Computed values

Q: What does r²SCAN with HSE06 band edges give for a Li(Ag) center in orthorhombic Ag2SO4 (in the growth that favours it most)?
A: The formation energy with Fermi level at valence band top (charge 0) is 0.35 eV.